Compound & Space group & Functional & ⟨V$_{Bader}$⟩(Ba) [Å³] & ⟨V$_{Bader}$⟩(Ag) [Å³] & ⟨V$_{Bader}$⟩(Zn) [Å³] & ⟨V$_{Bader}$⟩(In) [Å³] \\
\hline
Ba2Ag4ZnIn3 & P-4m2 & DFT-r2SCAN & 28.5 & 26.4 & 21.1 & 26.4 \\